[SevenNet-l3i5 (machine-learned potential)] NiVGe [I4/mmm, #139]: ΔEf = -0.2 eV atom⁻¹